PBEsol gives Co2Pd (space group P-3m1) (ε_biax = -3% in the (0001) plane) a lattice constant a of 2.510 Å, a lattice constant c of 6.331 Å, a density of 10.78 g/cm³, a mean distance to the nearest neighbour of 2.431 Å, a shortest distance from Pd to its first shell of neighbours of 2.510 Å and a longest distance from Pd to its first shell of neighbours of 2.646 Å.